Computed values

Formula, Space group, Case, Functional, Remark, Result
ScMg2, P4/nmm, -, DFT (r2SCAN), -, atomic volume 23.3 Å^3/atom
OsIr2, Cmcm, (021) slab, DFT (r2SCAN), -, γ_surf 2.94 J/m2
Cu24Al7Pb, Fm-3m, -, DFT (r2SCAN), -, atomic volume 12.5 Å^3/atom
Sn5As6, R3m, -, RPBE, on (0001), RPBE potential of zero charge U_PZC 0.09 V; electrochemical double layer capacitance per unit area at the RPBE level 12.3 μF/cm²